Cd2ZnO3 in Cmc2_1, No. 36 / PBEsol / bulk modulus: 116 GPa
PbGe7 in I-42m, No. 121 / GFN1-xTB (tight binding) / bulk modulus: 65 GPa
ZnCd2MgO4 in Amm2, No. 38 / PET-OMat-S (machine-learned potential) / bulk modulus: 105 GPa
GaHg2AgS4 in I-42m, No. 121 / PBEsol / bulk modulus: 66 GPa
InPO2S2 in P1, No. 1 / SevenNet-0 (machine-learned potential) / bulk modulus: 15 GPa
RhNiMg4 in Cmmm, No. 65 / HSE06 / bulk modulus: 62 GPa
SrAcAlO4 in I4mm / PBEsol / bulk modulus: 151 GPa
In6N2PAs3 in P3m1, No. 156 / MACE-MPA-0 (machine-learned potential) / bulk modulus: 63 GPa
Sr2MgAu in R3m / PET-OMat-S (machine-learned potential) / bulk modulus: 18 GPa
Na2SiN2 in C2/m, No. 12 / PBEsol (remark: doubtful: it relaxed to a cell whose proportions differ from the given one's by over 8%) / bulk modulus: 42 GPa
Cd2GaAlZn4Ba2 in Amm2, No. 38 / PBEsol / bulk modulus: 50 GPa
MgCsRbBr4 in I4mm, No. 107 / PBEsol / bulk modulus: 17 GPa
NbRhNi4 in F-43m / PET-OMat-S (machine-learned potential) / bulk modulus: 218 GPa
Bi2CuBa2Li in P-6m2, No. 187 / PET-MAD-S 1.6+D3(BJ) (machine-learned potential) / bulk modulus: 33 GPa
CdSnO3 in R-3c / PET-OMat-S (machine-learned potential) / bulk modulus: 152 GPa [experiment: CdSnO3 (phase not stated): bulk modulus = 185 GPa]
Ga4SiGe3P4 in Cm, No. 8 / PBEsol / bulk modulus: 80 GPa